{"compound": "Ta6AlSn", "space_group": "Pm-3", "method": "r2SCAN", "calculated band gap with spin-orbit coupling [eV]": 0.00}